ordered CuGa₀.₅Al₀.₅SSe (space group No. 5), Ag incorporated on the Cu sublattice (Ag_Cu) (site 2 of 2), 1 of 10 replaced / r2SCAN / calculated largest eigenvalue gap in the neighborhood of the Fermi level 1.308 eV / calculated electronic gap between occupied and empty levels 1.308 eV
Ni₅Pt₅Co₂Fe₄ (space group No. 38), Ga incorporated on the Pt sublattice (Ga_Pt) (next to 2 Co, 4 Fe, 2 Ni and 4 Pt), 1 of 10 replaced / vdW-DF2 / mean density of states in a window of roughly ±0.4 eV centred on EF 0.961 states/eV per atom / degree of spin polarisation around EF -54.32 % / total spin moment ms of the cell 38.07 μB / maximum spin magnetic moment on a single atom 2.852 μB